First-principles data

formula, space group, system, method, magnetic moment [Bohr magnetons per atom]
FePd, R-3m, "(11-20) surface, 8.1 Å film", LDA, 1.66
dichromium tritelluride(112̄0) surface, R3̄, 10.2 Å thick layer, GGA-PBEsol, 1.20